DFT results

When a (111) superlattice of rock-salt SrO and BaO (2 and 1 cation planes in turn, stress-free) is calculated with r²SCAN+rVV10 (remark: not checked against measurements), the energy relative to 0.667 rock-salt SrO + 0.333 rock-salt BaO is 39.5 meV per formula unit.